{"formula": "cubic RhCoInAl", "sg": "No. 216", "xc": "DFT-PBEsol", "stiffness matrix element C44 [GPa]": 77.95, "ν_VRH": 0.371, "speed of sound (longitudinal, polycrystalline) [km/s]": 5.262, "S-wave velocity of the polycrystalline material [km/s]": 2.382, "θD from elastic constants [K]": 331.9}